Compound  System  Functional  E_mix (reference: SiP and SiAs sheets of the same type) [meV atom⁻¹]
Si6As5P  sheet  PET-OMAD-S (machine-learned potential)  2.714